Simulation summary

DD-PBE0 on HSE06 geometries run on α-aluminum oxide, zinc incorporated on the aluminum sublattice neighboring silicon incorporated on the aluminum sublattice (ZnAl–SiAl), charge +1, spin 1/2, about C1 symmetry, nucleus: O with 3 Al at 1.84 to 1.95 Å and 1 Zn at 1.92 Å, 2.7 Å from the atom with the most spin finished: isotropic ¹⁷O hyperfine coupling a = -26.8 MHz, axial ¹⁷O hyperfine coupling b (A∥ = a + 2b) = -28.3 MHz, quadrupole coupling eQVzz/h of ¹⁷O = -4.28 MHz, net spin on the atom (in its Voronoi cell) = 0.163 electrons
HSE06 on r2SCAN geometries run on a-Ga₂O₃, Ga atom (bonded to 4 O at 1.81 to 1.93 Å), defect-free, quenched sample 5 (remark: such values missed their lab check; a learned potential made the glass) finished: quadrupole coupling C_Q of ⁷¹Ga = 31.7 MHz
r2SCAN molecular dynamics run on initially clean asymmetric-dimer Si(100)-p(2×2) with HBr added to a coverage of 0.8 × 10¹⁴ cm⁻², recoil ejection of SiH from the surface, kick along the outward normal to the group SiH as a whole, which has 3 Si-Si bonds to the surface and whose Si lies 2.02 Å below the highest atom, 1.18 nm² cell at 0 K (remark: not checked against measurements) finished: outward kinetic energy left to the SiH once it has escaped (estimated after a recoil of 8.174 eV) = 0.04 eV, outward kinetic energy left to the SiH once it has escaped (estimated after a recoil of 9.705 eV) = 2.09 eV
HSE06 on r2SCAN geometries run on AlAs (space group F-43m) doped with Ge to 1.4×10²¹ cm⁻³ (6.25% substitution of Al), periodic array of neutral dopants, at the undoped r2SCAN lattice, no spin-orbit coupling (remark: not checked against measurements) finished: shift of the valence band edge on doping (aligned at the host's cores) = -0.033 eV, spectral weight kept by the valence band edge = 99 %, share of the valence band edge on Ge = 1.5 %, spin splitting of the valence band edge (minority minus majority) = 0.028 eV, shift of the conduction band edge on doping (aligned at the host's cores) = -0.043 eV, spectral weight kept by the conduction band edge = 99 %
vdW-DF2 run on N₂O adsorbed on the clean Cu(100) surface, coverage 0.99 per nm², intact (remark: at best metastable, as a reacted form is lower in r2SCAN+rVV10) finished: shortest bond from adsorbate N to surface Cu = 1.97 Å
PBEsol at r2SCAN's lattice run on aluminum nitride, nitrogen self-interstitial neighboring a nitrogen self-interstitial (Nᵢ–Nᵢ), charge -2, Cs symmetry finished: bond length N-N (the shortest at the defect) = 1.511 Å, bond length N-N (the 2nd shortest at the defect) = 1.531 Å
r2SCAN-D4/SMD//B3LYP-D4 run on reaction of H₂O₂ with Ti(OH)₃–OTi(OH)₃ (model compound for TiO₂) in water that cleaves the Ti–O linkage but not the reagent's O–O bond, 3 further explicit waters, etchant at 1 mol/L, a path on which the metal first binds the new group (remark: this method missed its lab check; includes the metal's uptake of water; the metal may hold too few waters; forms with a further bridge, which can be much lower, were left out) finished: Gibbs energy of the third intermediate relative to the separated reactants (with the bond whole and a new group other than water on the metal, 25 °C) = -51.0 kJ/mol, Gibbs energy of the fourth transition state relative to the separated reactants (Ti-O breaks, 25 °C) = -1.9 kJ/mol
ωB97M-V//r2SCAN+rVV10 run on amorphous HfO2 with 6.7 OH per nm², etch step *Hf + *OH + HF(g) + NH3(g) → *Hf-F + H2O(g) + NH3(g) (HF turning OH into H2O, with NH3 as the proton's relay), 1.19 nm² cell (remark: not checked against measurements; a better way to the gas may need less; a higher saddle may lie on the way; one patch of a glass that a learned potential made; the saddle covers only a later part of the step) finished: overall barrier (largest rise from any state to a later one, desorption included) = 1.89 eV